Simulation summary

monoclinic Co$_3$Ni$_3$Ge$_2$Si$_4$ [Pm, monoclinic], +2.25% [100]/[010] shear strain
functional: r2SCAN meta-GGA
mean density of states in a window of roughly ±0.4 eV centred on E$_F$: 0.498 states/eV per atom
E$_{strain}$: 2.223 meV per atom
tangential stress: 2.714 GPa

hexagonal RbFeI$_3$ [P6$_3$/mmc, hexagonal], ↑↑↓↓
functional: DFT-LDA
mean density of states in a window of roughly ±0.4 eV centred on E$_F$: 0.736 states/eV per atom
largest local spin magnetic moment μ$_{spin}$: 3.285 Bohr magnetons
energy relative to the FM-initialized state: -1.504 meV per Fe atom

cubic CuCr$_5$Se$_8$ [F-43m, cubic], -1.2% equibiaxial strain in (001)
functional: r2SCAN meta-GGA
mean density of states in a window of roughly ±0.4 eV centred on E$_F$: 0.268 states/eV per atom
spin polarization near the Fermi level: 89.13 %
largest local spin magnetic moment μ$_{spin}$: 3.559 Bohr magnetons
E$_{strain}$: 1.116 meV per atom
avg. in-plane stress (+ = tension): -0.862 GPa

orthorhombic Ti$_5$Ga$_6$ [Cmmm, orthorhombic]
functional: mBEEF
mean density of states in a window of roughly ±0.4 eV centred on E$_F$: 0.644 states/eV per atom

NbGeC2 [P3m1], +1% biaxial strain in the (0001) plane
functional: rev-vdW-DF2
mean density of states in a window of roughly ±0.4 eV centred on E$_F$: 0.328 states/eV per atom

trigonal CsLiHgF$_6$ [P-31c, trigonal]
functional: mTASK
mean density of states in a window of roughly ±0.4 eV centred on E$_F$: 0.609 states/eV per atom

orthorhombic ordered Ir$_2$Si$_{0.5}$Ge$_{0.5}$ [Pmn2$_1$, orthorhombic]
functional: HSE06 hybrid DFT
mean density of states in a window of roughly ±0.4 eV centred on E$_F$: 0.345 states/eV per atom

SbSeBr [P3m1], P3m1 order with 25% unlike pairs
functional: DFT-LDA
mean density of states in a window of roughly ±0.4 eV centred on E$_F$: 0.384 states/eV per atom

tetragonal Cr$_2$NiAu [P4/mmm, tetragonal], [110] axis strained uniaxially by -1.2%
functional: r2SCAN meta-GGA
mean density of states in a window of roughly ±0.4 eV centred on E$_F$: 1.196 states/eV per atom
largest local spin magnetic moment μ$_{spin}$: 3.375 Bohr magnetons
E$_{strain}$: 1.236 meV per atom
σ (uniaxial, tension positive): -2.012 GPa

orthorhombic CuAgGa$_2$Se$_4$ [Aem2, orthorhombic]
functional: PBEsol+D3(BJ)
mean density of states in a window of roughly ±0.4 eV centred on E$_F$: 0.063 states/eV per atom

hexagonal Nb$_4$GaC$_3$ [P6$_3$/mmc, hexagonal], +1.6% (0001) biaxial strain, out-of-plane dimension fixed
functional: DFT (PBEsol)
mean density of states in a window of roughly ±0.4 eV centred on E$_F$: 0.313 states/eV per atom
E$_{strain}$: 10.82 meV per atom
avg. in-plane stress (+ = tension): 8.769 GPa

orthorhombic ordered In$_{0.875}$Al$_{0.125}$P [Pmm2, orthorhombic]
functional: DFT (PBEsol)
remark: doubtful: the cells may differ in a second way, such as a distortion that only some of them made, so their differences needn't come from the stated change
mean density of states in a window of roughly ±0.4 eV centred on E$_F$: 0.336 states/eV per atom

orthorhombic CuNbMo$_{14}$ [Cmmm, orthorhombic]
functional: SG4
mean density of states in a window of roughly ±0.4 eV centred on E$_F$: 0.681 states/eV per atom

trigonal Ni$_8$AuInSn$_2$ [P3m1, trigonal]
functional: DFT-LDA
mean density of states in a window of roughly ±0.4 eV centred on E$_F$: 0.897 states/eV per atom

tetragonal HfZrSn$_2$As$_2$ [P4mm, tetragonal]
functional: DFT (PBEsol)
mean density of states in a window of roughly ±0.4 eV centred on E$_F$: 0.433 states/eV per atom

rhombohedral Ti$_8$SiC$_3$ [R-3m, rhombohedral]
functional: AM05
mean density of states in a window of roughly ±0.4 eV centred on E$_F$: 0.722 states/eV per atom

monoclinic Rh$_6$PdCu [C2, monoclinic]
functional: OFR2
mean density of states in a window of roughly ±0.4 eV centred on E$_F$: 1.374 states/eV per atom

monoclinic Y$_6$N$_5$F [C2/m, monoclinic], +1% equibiaxial strain in (001)
functional: optB88-vdW
mean density of states in a window of roughly ±0.4 eV centred on E$_F$: 0.214 states/eV per atom

CaMg5ZnCu [C2]
functional: DFT-LDA
mean density of states in a window of roughly ±0.4 eV centred on E$_F$: 0.466 states/eV per atom

monoclinic LaInCuTeSe$_2$ [Pm, monoclinic]
functional: r2SCAN meta-GGA
mean density of states in a window of roughly ±0.4 eV centred on E$_F$: 0.395 states/eV per atom

Pd5Ge [C2/m]
functional: MS-PBEl
mean density of states in a window of roughly ±0.4 eV centred on E$_F$: 0.752 states/eV per atom

trigonal TaHf$_7$N$_4$ [P3m1, trigonal], -0.8% equibiaxial strain in (0001)
functional: r2SCAN meta-GGA
mean density of states in a window of roughly ±0.4 eV centred on E$_F$: 0.518 states/eV per atom
E$_{strain}$: 2.748 meV per atom
avg. in-plane stress (+ = tension): -3.537 GPa

trigonal KPtAu$_3$C$_6$N$_6$ [P312, trigonal]
functional: DFT-LDA
remark: doubtful: a missing or small moment may come from starting with too little spin, or none
mean density of states in a window of roughly ±0.4 eV centred on E$_F$: 0.334 states/eV per atom

orthorhombic TaPt$_6$Pb [Amm2, orthorhombic], +1% (100) biaxial strain, out-of-plane dimension fixed
functional: DFT (PBEsol)
mean density of states in a window of roughly ±0.4 eV centred on E$_F$: 0.534 states/eV per atom
E$_{strain}$: 4.574 meV per atom
avg. in-plane stress (+ = tension): 4.355 GPa

NbS2 [P63/mmc]
functional: r2SCAN+D3(BJ)
mean density of states in a window of roughly ±0.4 eV centred on E$_F$: 0.577 states/eV per atom

trigonal NiCu$_{10}$Al$_3$ [P3m1, trigonal], at a pressure of 4 GPa
functional: r2SCAN meta-GGA
remark: doubtful
mean density of states in a window of roughly ±0.4 eV centred on E$_F$: 0.376 states/eV per atom

monoclinic V$_9$MoW [Cm, monoclinic], at a pressure of 4.5 GPa
functional: r2SCAN meta-GGA
mean density of states in a window of roughly ±0.4 eV centred on E$_F$: 1.290 states/eV per atom

monoclinic HfTa$_2$W$_8$ [C2/m, monoclinic], [001] axis strained uniaxially by +1.5%
functional: MS-PBEl
mean density of states in a window of roughly ±0.4 eV centred on E$_F$: 0.508 states/eV per atom

monoclinic Fe$_2$Co$_2$Cu$_5$Au$_3$ [Cm, monoclinic]
functional: HISS
mean density of states in a window of roughly ±0.4 eV centred on E$_F$: 0.235 states/eV per atom
spin polarization near the Fermi level: -10.14 %
largest local spin magnetic moment μ$_{spin}$: 3.433 Bohr magnetons

orthorhombic Sc$_3$Li$_4$Si$_4$ [Immm, orthorhombic]
functional: DFT (PBEsol)
mean density of states in a window of roughly ±0.4 eV centred on E$_F$: 0.269 states/eV per atom

tetragonal VPd$_5$Te [P4/mmm, tetragonal], [001] axis strained uniaxially by +0.75%
functional: DFT (PBEsol)
mean density of states in a window of roughly ±0.4 eV centred on E$_F$: 0.889 states/eV per atom
largest local spin magnetic moment μ$_{spin}$: 1.543 Bohr magnetons
E$_{strain}$: 0.211 meV per atom
σ (uniaxial, tension positive): 0.760 GPa

hexagonal TiCr$_2$AlC$_2$ [P6$_3$/mmc, hexagonal], [0001] axis strained uniaxially by +2%
functional: DFT (PBEsol)
mean density of states in a window of roughly ±0.4 eV centred on E$_F$: 0.685 states/eV per atom
spin polarization near the Fermi level: 10.98 %
largest local spin magnetic moment μ$_{spin}$: 0.531 Bohr magnetons
E$_{strain}$: 4.044 meV per atom
σ (uniaxial, tension positive): 6.020 GPa